Within r²SCAN, for the best-conducting or the mean polarisation, PtAuGa4 (space group P4/mmm) is found to have an energy of the lowest plasmon for the best-conducting or the mean polarisation of 14.90 eV. Within r²SCAN+rVV10, for the best-conducting or the mean polarisation, CaPd2P2 (space group I4/mmm) is found to have an energy of the lowest plasmon for the best-conducting or the mean polarisation of 15.50 eV. Within r²SCAN, for the best-conducting or the mean polarisation, SrBiAs (space group P21/m) is found to have an energy of the lowest plasmon for the best-conducting or the mean polarisation of 13.35 eV. K2Au (space group Pnma) was studied in r²SCAN, for the best-conducting or the mean polarisation, where its energy of the lowest plasmon for the best-conducting or the mean polarisation equals 2.60 eV. LiSc2O3 (space group I4_1/amd) (wavelength: 633, thickness: 10) was studied in PBEsol, for the best-conducting or the mean polarisation, where its energy of the lowest plasmon for the best-conducting or the mean polarisation equals 2.42 eV. NbPtSn (space group F-43m) was studied in r²SCAN, for the best-conducting or the mean polarisation, where its energy of the lowest plasmon for the best-conducting or the mean polarisation equals 14.67 eV. Within r²SCAN, for the best-conducting or the mean polarisation, LiGaAl (space group Cmcm) is found to have an energy of the lowest plasmon for the best-conducting or the mean polarisation of 14.04 eV. CaCd2Ge2 (space group I4/mmm) was studied in r²SCAN, for the best-conducting or the mean polarisation, where its energy of the lowest plasmon for the best-conducting or the mean polarisation equals 11.07 eV. 3R-Ta2CS2 (space group R-3m) was studied in r²SCAN, for the best-conducting or the mean polarisation, where its energy of the lowest plasmon for the best-conducting or the mean polarisation equals 1.89 eV. Within r²SCAN, for the best-conducting or the mean polarisation, SrCa2Rh (space group Cmcm) is found to have an energy of the lowest plasmon for the best-conducting or the mean polarisation of 5.89 eV. Within r²SCAN, for the best-conducting or the mean polarisation, YCo2B2 (space group I4/mmm) (remark: above a zero of ε1 at 0.91 eV that is too damped to count) is found to have an energy of the lowest plasmon for the best-conducting or the mean polarisation of 14.41 eV. LiMg2In3 (space group Pmma) was studied in r²SCAN, for the best-conducting or the mean polarisation, where its energy of the lowest plasmon for the best-conducting or the mean polarisation equals 11.62 eV. Within r²SCAN, for the best-conducting or the mean polarisation, BaNiIn2 (space group Cmcm) is found to have an energy of the lowest plasmon for the best-conducting or the mean polarisation of 10.34 eV. BiPtS (space group Imma) was studied in r²SCAN, for the best-conducting or the mean polarisation (remark: above a zero of ε1 at 8.78 eV that is too damped to count), where its energy of the lowest plasmon for the best-conducting or the mean polarisation equals 17.56 eV. Within r²SCAN, for the best-conducting or the mean polarisation, Y2Cu2In (space group P4/mbm) (remark: above a zero of ε1 at 2.13 eV that is too damped to count) is found to have an energy of the lowest plasmon for the best-conducting or the mean polarisation of 13.08 eV. SrHgTl2 (space group Cmcm) was studied in r²SCAN, for the best-conducting or the mean polarisation, where its energy of the lowest plasmon for the best-conducting or the mean polarisation equals 9.51 eV. Within r²SCAN, for the best-conducting or the mean polarisation, Li13Cu4Cl9 (space group Cmmm) (wavelength: 729, thickness: 10) is found to have an energy of the lowest plasmon for the best-conducting or the mean polarisation of 2.27 eV. Within PBEsol, for the best-conducting or the mean polarisation, ScCo2Ge2 (space group I4/mmm) (wavelength: 633, thickness: 10) (remark: above a zero of ε1 at 1.64 eV that is too damped to count) is found to have an energy of the lowest plasmon for the best-conducting or the mean polarisation of 16.91 eV. YNiSi (space group P-6m2) was studied in r²SCAN, for the best-conducting or the mean polarisation (remark: above a zero of ε1 at 2.93 eV that is too damped to count), where its energy of the lowest plasmon for the best-conducting or the mean polarisation equals 15.81 eV. Within r²SCAN, for the best-conducting or the mean polarisation, PdSb2 (palladium diantimonide) (space group Pnnm) is found to have an energy of the lowest plasmon for the best-conducting or the mean polarisation of 16.31 eV. SrCuSn2 (space group Cmcm) was studied in r²SCAN, for the best-conducting or the mean polarisation (remark: above a zero of ε1 at 2.63 eV that is too damped to count), where its energy of the lowest plasmon for the best-conducting or the mean polarisation equals 12.05 eV. RhTe2 (space group Pa-3) was studied in r²SCAN, for the best-conducting or the mean polarisation (remark: above a zero of ε1 at 1.16 eV that is too damped to count), where its energy of the lowest plasmon for the best-conducting or the mean polarisation equals 5.97 eV. Within PBEsol, for the best-conducting or the mean polarisation, V3Si2 (space group P4/mbm) (wavelength: 633, thickness: 10) (remark: above a zero of ε1 at 0.90 eV that is too damped to count) is found to have an energy of the lowest plasmon for the best-conducting or the mean polarisation of 20.58 eV. PbY2O2 (space group I4/mmm) was studied in r²SCAN, for the best-conducting or the mean polarisation, where its energy of the lowest plasmon for the best-conducting or the mean polarisation equals 2.31 eV.